DFT results

Calculations on the reaction Al(CH3)* → Al* + CH3* on Al-terminated Al3Ta(110) precovered with 17.2 Al per nm² (1.4 nm² surface supercell) with r²SCAN+rVV10//rev-vdW-DF2 (remark: this method puts whole depositions too far uphill; the surface itself rearranges) yield an energy of reaction with all species adsorbed separately of 0.90 eV.
Calculations on an ordered alloy formed by replacing 1 out of every 16 Ge atoms with Be in Ge (germanium) (Fd-3m, no. 227) (neutral Ge₁₅Be supercell, space group F-43m, (111)[11-2] shear, all other stress components relaxed) with RPBE (remark: not checked against measurements; earlier instabilities weren't tested) yield an ideal shear strength τ_max (first peak of true stress vs. strain) of 5.00 GPa, a shear strain (engineering) at peak stress of 31.5 % and a Δτ_ideal/τ_ideal(pure host) of 1.1 %.
Calculations on a bilayer of α-In2Se3-type In2Te3 (fourfold side up) on α-In2Se3-type In2Te3 (fourfold side down) in AbBcA AcBbA stacking (sites lettered from the bottom, anions in capitals) with optB86b-vdW (remark: not checked against measurements; a layer's own planes slip at some shifts, so it may keep its form only by symmetry; sensitive to the choice of valence shells) yield a vertical distance between the nearest atomic planes of adjacent layers of 4.063 Å.
Calculations on a substitutional Pb impurity at the Y site in YAG (yttrium aluminum garnet) (Ia-3d, no. 230) (chemical potentials referenced to the elemental phases) with r²SCAN with HSE06 band edges (remark: not checked against measurements) yield a midgap formation energy of 7.97 eV and a most stable charge state with the Fermi level at midgap of -1 e.
With DD-PBE0 on HSE06 geometries, we obtain for a substitutional Cr atom in cubic diamond (carbon) (charge 0, spin 1, about Td symmetry, nucleus: C with 4 C at 1.54 Å, 3.56 Å from the atom with the most spin, mean of 6 alike) a ¹³C isotropic hyperfine parameter a_iso of 0.14 MHz, an anisotropic ¹³C HFC A_aniso (A∥ = A_iso + 2A_aniso) of 0.48 MHz and a Voronoi spin population of the atom of 0.000 electrons.
With r²SCAN ΔSCF on r²SCAN+rVV10 geometries, we obtain for a C atom (in C6H20HfLaN3O2; bonded to 3 H, N and La) of the adsorbed product of the step La-O-H* + Hf(NMe2)4 → La-O-Hf(NMe2)3* + HNMe2 (earlier: LaCp3 binds at O-H and loses Cp as CpH, then H2O replaces the grafted group's Cp with OH, releasing CpH (twice)) on α-cristobalite SiO2(101) with 4.9 single silanols per nm² (coverage 0.61 per nm²) (remark: not checked against measurements; the product may have lower forms) an initial-state effect on the C 1s CLBE shift, referenced to C bonded to 3 H and N in Hf(NMe2)4 vapor, mean over 8 such atoms of 1.43 eV.
With r²SCAN-D4//ωB97X-D3(BJ), we obtain for the product complex of the gas-phase ligand exchange Rh(EtCp)(cod) + AlH3 → RhH(cod) + AlH2(EtCp) (singlet; cod: 1,5-cyclooctadiene) (remark: not checked against measurements) an enthalpy relative to the separated reactants at 298 K of -102.0 kJ/mol.
With DD-PBE0 on HSE06 geometries, we obtain for a substitutional O impurity at the N site complexed with a substitutional O impurity at the N site in AlN (aluminum nitride) (charge +1, spin 1/2, about Cs symmetry, nucleus: Al with 3 N at 1.88 to 1.91 Å and 1 O at 1.98 Å, 2.96 Å from the atom with the most spin, mean of 2 alike) (remark: this charge is never the stable one; the isotropic part lacks core polarization) a ²⁷Al Fermi contact coupling A_iso of 32.6 MHz and a ²⁷Al anisotropic hyperfine constant b (A∥ = a + 2b) of 7.71 MHz.
With HSE06 on r²SCAN geometries, we obtain for a Ga atom (neighbours O at 1.81, 1.85 and 1.88 Å; H at 1.56 Å; nearest metal Ga at 3.08 Å; 1.56 Å from the defect) at an O vacancy holding one H (charge 0; as H on metal; the missing O was bonded to 3 Ga; nearest metals Ga at 1.9 Å, Ga at 2.1 Å, Ga at 2.3 Å, Ga at 3.1 Å and Ga at 3.1 Å) in amorphous Ga2O3 (remark: a learned potential made the glass; this form is never the stable one in HSE06) a spin-up minus spin-down s-electron count in the atomic PAW sphere of 0.020 electrons, a p-orbital spin population in the atom's PAW sphere of 0.018 electrons and a d-projected spin population within the atomic PAW sphere of 0.001 electrons.
With r²SCAN on r²SCAN+rVV10 geometries, we obtain for a Mo atom (bonded to 5 Cl) of intact adsorbed MoCl5 on clean Si(100)-p(2×2) with buckled dimers (adsorption density 0.85 nm⁻²) (remark: may be in another magnetic state; at best metastable, as a reacted form is lower) a ground-state Bader charge of Mo of 1.53 e and a Mo local magnetic moment (spin part, ground state) of 0.88 μ_B.
Calculations on an In atom (with a share of the trapped electrons; neighbours O at 2.08, 2.11 and 2.27 Å; nearest metal Ga at 2.65 Å; 1.47 Å from the defect) at an O vacancy with one H 3.3 Å away (charge -1; as H on metal; the missing O was bonded to 1 In and 2 Ga; the metals nearest to the vacant site are In at 1.5 Å, Ga at 1.7 Å, Ga at 2.7 Å, Ga at 3.5 Å and In at 3.7 Å) in amorphous In-Ga oxide (In:Ga = 1:1) with HSE06 ΔSCF on r²SCAN geometries (remark: not checked against measurements; a learned potential made the glass; metals trap two of the electrons, and in HSE06 such forms are almost never as stable as charge +1; without the cell's charged background, about 0.2 eV higher per unit of positive charge) yield an In 3d core-level binding energy shift relative to the In average in the defect-free film of -0.33 eV.
With RPBE, we obtain for Cu replacing Al at the coincident-site interface formed by Al-terminated θ-CuAl₂(001) and TiN(001) (Γ = 1/0.72 nm⁻² (antisite atoms), 1:4 surface-cell registry, azimuthal rotation 0°, TiN strained 0.3% and 0.3%) (remark: the same calculation in r2SCAN missed its lab check; an idealized interface, with no sites tried inside the TiN) a Rice–Wang cohesion change ΔW_sep per antisite atom on the TiN fracture surface (negative means embrittling, positive means strengthening) of 2.46 eV.
Calculations on a substitutional Cu impurity at the Si site in zinc-blende Si₀.₅Ge₀.₅ (alloy with ordered site occupancy, spin-only moment 1 μ_B at charge state -2, 0 μ_B at charge state -3) with DD-r²SCAN (remark: such values missed their lab check) yield a FWHM at 0 K of the luminescence from hole capture by a centre of charge -3 of 0.09 eV.
Calculations on a substitutional Si impurity at the In site complexed with a substitutional Zn impurity at the In site in bixbyite indium(III) oxide (Ia-3, no. 206) (charge +1, spin 1/2, on the In site with 6 O at a mean 2.19 Å and the In site with 6 O at a mean 2.19 Å, about C1 symmetry, nucleus: Zn with 5 O at 2.03 to 2.21 Å, part of the defect, 4.54 Å from the atom with the most spin) with DD-PBE0 on HSE06 geometries (remark: a lower, rearranged state exists) yield a ⁶⁷Zn quadrupolar coupling constant C_Q of -16.3 MHz and a Voronoi spin population of the atom of 0.000 electrons.
Calculations on one impact of a neutral 50 eV Ar atom on surface-fluorinated monoclinic HfO₂(-111) (F areal density 18.3 nm⁻²) (incident at 75° from the normal, on a line that passes 0.66 Å from F 1.8 Å above the top and 1.29 Å from F 1.0 Å above the top, slab at 0 K) with r2SCAN (remark: not checked against measurements; one trajectory, not a mean) yield a residual energy change ΔE (relaxed slab and departed species at rest minus unperturbed slab and free projectile) of 1.37 eV.
With r2SCAN, we obtain for an In atom (bonded to 5 O; to 6 O without the defect; 2.46 Å from the defect) at an O vacancy (charge 0; the missing O was bonded to 4 In; nearest metals In at 1.7 Å, In at 2.4 Å, In at 2.5 Å, In at 2.8 Å and Zn at 3.7 Å) in amorphous In-Zn-O with In:Zn = 2:1 (remark: not checked against measurements; a learned potential made the glass; includes a lasting rearrangement of the glass; with the core hole its sign may differ) a ΔE_B(In 1s, initial state) with respect to the pristine-film In average of 0.36 eV and a ΔE_B(In 1s, initial state) with respect to the same site in the defect-free cell of 0.55 eV.
With HSE06 band edges on the r²SCAN+rVV10 line-up, we obtain for a metal-ferroelectric-metal stack of (111)-oriented Pca2_1 Hf₀.₅Zr₀.₅O₂ and Pt(111) electrodes at zero bias (6 cation planes thick, ordered alloy, fcc Pt strained to fit the film, abrupt single-domain model, polarization counted from cubic fluorite, with Nb in place of all the outermost cations and 1/2 O added for each outermost cation at its top interface, polarized away from the top interface) (remark: this method missed its lab check; an electrode reconstructed) an electron Schottky barrier height with polarization pointing away from the interface of 2.34 eV, an electron injection barrier at the electrode to which the polarization points of 2.84 eV, a p-type SBH (polarization away from the interface) of 3.37 eV and a hole barrier Φ_h at the interface with positive bound polarization charge of 2.88 eV.
With LC-ωPBE-D3(BJ)/SMD//B3LYP-D4, we obtain for the Si-C bond-breaking step in wet etching of low-k SiCOH (modeled by the Si(OH)F₂-CH₃ cluster) by aqueous NH₂O⁻ (microsolvated by 3 extra waters, 1 mol/L etchant, associative route) (remark: this method missed its lab check) an activation free energy at 25 °C (largest rise from the reactants or any earlier minimum, on or off the pathway) of 123.5 kJ/mol and a log10(k_Eyring/s⁻¹) per bond at 25 °C with 1 mol/L etchant of -8.8.
With HSE06 on r²SCAN geometries, we obtain for interstitial H at the In core of the 90° Shockley partial in InP (F-43m) (Burgers vector 1/6⟨112⟩, line along ⟨110⟩, glide plane (111), core structure: glide set, with the double-period reconstruction, one defect per 16.7 Å of line) (remark: the same calculation in r2SCAN missed its lab check in Si; includes the potential of a charged line, which depends on the cell) a binding energy to the dislocation in charge state +1 (positive = attractive) of 1.19 eV.
Calculations on CH₂C(OH)CHCO on Rh(100) with rev-vdW-DF2 yield a zero-point energy change on adsorption (ΔZPE) of 0.01 eV, a net charge of the adsorbed species by Bader analysis of -0.60 e, an adsorbate-induced work function change, one adsorbate per 1.16 nm² of -0.54 eV and a highest unscaled harmonic adsorbate frequency ω_max of 3327 cm-1.
With PBEsol ΔSCF on r²SCAN+rVV10 geometries, we obtain for an O atom (in C3H9O3Sn; bonded to C and Sn, and to Zn of the surface) of the adsorbed product of the step O-H* + Sn(OMe)4 → O-Sn(OMe)3* + MeOH on hydroxyl-terminated wurtzite ZnO(0001) with bridging OH at a surface density of 5.6 nm⁻² (adsorption density 0.92 nm⁻²) (remark: not checked against measurements; the slab has an unscreened polarization field; the product may have lower forms) a core-level O 1s binding-energy shift (relative to O bonded to C and Sn in gaseous Sn(OMe)4) of -2.53 eV.
Calculations on monoclinic Hf₀.₅Zr₀.₅O₂, space group P21/c, with Sc on 9.38% and P on 9.38% of cation sites (0 GPa, Hf₁₃Zr₁₃Sc₃P₃O₆₄ quasirandom supercell, single configuration) with r2SCAN (remark: not checked against measurements) yield a smallest of the three pseudocubic lattice parameters of 5.137 Å, a second-longest pseudocubic lattice parameter of 5.213 Å and a pseudocubic long-axis length of 5.378 Å.
With optB88-vdW//rev-vdW-DF2, we obtain for the reaction Si2H6* → 2 SiH3* on Ni/Si-terminated NiSi(111) precovered with 1.3 iPr-amd per nm² (1.54 nm² cell, iPr-amd: N,N'-diisopropylacetamidinate) (remark: the same calculation in rev-vdW-DF2 missed its lab check on clean surfaces' barriers; it binds differently on the clean surface; the clean surface's cell may differ in width) a TS energy shift, covered minus clean surface, gas-referenced of -0.01 eV.
Calculations on a substitutional Ir impurity at the Sb site in monoclinic BiSbTe₃ (P2/m, no. 10) (atomically ordered alloy) with DD-RSH-CAM (remark: this method missed its lab check) yield an only stable charge state of 0.00 e.
Calculations on an O atom (neighbours Zn at 1.89 Å (which has 4 O), Zn at 1.90 Å (4 O), Zn at 1.91 Å (4 O)) in amorphous Ga-Zn-O with Ga:Zn = 1:1 (sample 3, generated by quenching, no defect introduced, smeared by 1 eV, energy axis anchored to the peak position measured for ZnO) with r²SCAN with half a core hole (remark: not checked against measurements; a learned potential made the glass) yield a X-ray absorption cross-section σ at O K-edge peak 1 of 3 of 1.16 Mb, a cross section at the 2nd of 3 maxima in the O K-edge NEXAFS of 0.64 Mb and an oxygen K-edge X-ray absorption cross section at peak 3 of 3 of 0.55 Mb.
With LDA, we obtain for wurtzite AlN with Nd on 4.17% of the cation sites (stress-free, one quasi-random Al46Nd2N48 cell, lowest unconstrained path found for polarization reversal in 48 formula units) (remark: not checked against measurements) a ΔE_sw (switching barrier) of 84.5 meV per formula unit.
Calculations on a bilayer of GaSe-type Ga2SSe (S-Ga-Ga-Se from the bottom) on HfS2 with its upper layer shifted 5/12 of the cell's long diagonal from AbC CaaC stacking (notation read upward, anions as capital letters, coherently strained to a shared lattice, AbC-AbbA at 1/3) with r²SCAN+rVV10 (remark: not checked against measurements) yield an energy relative to AbC AbbA stacking of 9.76 meV per unit cell, a vertical distance between the nearest atomic planes of adjacent layers of 3.151 Å and a change in electrostatic potential from the bottom vacuum to the top vacuum of 237.6 mV.
With r²SCAN+rVV10, we obtain for the reaction Si-H + NH3 → Si-NH2 + H2 of one molecule with one Si-H bond in a-Si:H with 10 at.% H (H₁₂Si₁₀₈ model) (at one 1.5 Å bond picked for a low transition state, with the attacked Si bonded to H at 1.50, Si at 2.32, Si at 2.36 and Si at 2.37 Å, and the leaving H to 1 Si, in the product) (remark: a learned potential made the glass) a Bader effective charge of the Si being attacked of 0.96 e and an atoms-in-molecules (AIM) net charge of the molecule's nitrogen of -1.60 e.
With PBEsol on rescaled r²SCAN geometries, we obtain for the Ru-Ru pair (Ru on Al's site) in Al (Fm-3m) (108-site supercell) (remark: not checked against measurements; the interaction reaches far, so further shells and periodic images may matter; may not be converged with the k-mesh; only an order of magnitude, with no vibrational entropy) a base-10 logarithm of the mass-action constant for pair formation at 100 °C (dilute solution, concentrations per host atom) of 2.4 and a base-10 logarithm of the mass-action constant for pair formation at 400 °C (dilute solution, concentrations per host atom) of 1.9.
With B3LYP-D4/C-PCM, we obtain for the reaction of NH₂OH, via its O atom, with the ZrO₂ cluster model Zr(OH)₃-OZr(OH)₃ that breaks the Zr–O bond in aqueous solution (3 extra explicit H2O, [etchant] = 1 M, incoming ligand coordinates to the metal first) (remark: this method missed its lab check; the metal has fewer neighbors than in many solids, so may react far more easily than its film; the metal may hold too few waters; ωB97M-V's barriers on metals are below measured ones; forms with a further bridge, which can be much lower, were left out) a rise in G at 25 °C evaluated between the same two points as the ωB97M-V barrier of 48.0 kJ/mol.
Calculations on the gas-phase dissociation TaCl2(OH)⁻ (rearranged) → TaCl(OH) + Cl⁻ with ωB97M-V//ωB97X-D3(BJ) (remark: not checked against measurements; a ground state's spin is unsure) yield a D(0 K) of 2.36 eV.
With r2SCAN, we obtain for Ti at an Ta site in a-Ni₅₀Ta₅₀ (mean of the per-site values) (remark: not checked against measurements; a learned potential made the glass; only 2 sites gave a value) a substitution energy relative to bulk Ti and bulk Ta of -0.37 eV.